PBE+D3(BJ) run on HfSSe [R3m, #160], same cell size and shape as ReSSe finished: DOS within ~0.2 eV of EF = 0.799 states/eV per atom, mean magnitude of the group velocity on the Fermi surface = 3.158 10⁵ m/s
GGA-PBEsol run on lanthanum hexaboride [Pm-3m, #221] finished: DOS within ~0.2 eV of EF = 0.130 states/eV per atom
r²SCAN run on Ni3IrGe2Si2 [I4mm, #107], -3% axial strain in the [110] direction finished: DOS within ~0.2 eV of EF = 0.207 states/eV per atom
DFT-LDA run on Sr2TiRuO6 [P4/mmm] finished: DOS within ~0.2 eV of EF = 0.381 states/eV per atom